Computed values

DFT-r2SCAN gives the (10-10) CrGe surface (P6/mmm) (5.7 Å film) (remark: doubtful) a work function of 4.27 eV.

DFT-HSE06 gives the (110) Ta4WMo5 surface (P4/mmm) (4.5 Å film) a work function of 4.57 eV.